First-principles data

[DFT-PBEsol] VCr4Al (F-43m), Fe(Cr), 1 out of 16: substitution energy E_sub = -0.26 eV
[r²SCAN+SOC] Ti2Sn (P6_3/mmc), Lu(Sn), 1 out of 12: substitution energy E_sub = 2.28 eV